Computed values

the gas-phase ligand exchange BBr3 + TiCl4 → BBr2Cl + TiBrCl3; transition-state theory with Eckart tunneling on ωB97M-V//ωB97X-D3(BJ) (remark: not checked against measurements); log10 of the bimolecular rate constant in cm³/(molecule·s) at 100 °C (high-pressure limit) -19.6; log10 of the bimolecular rate constant in cm³/(molecule·s) at 200 °C (high-pressure limit) -18.6; log10 of the bimolecular rate constant in cm³/(molecule·s) at 300 °C (high-pressure limit) -17.9; log10 of the bimolecular rate constant in cm³/(molecule·s) at 400 °C (high-pressure limit) -17.4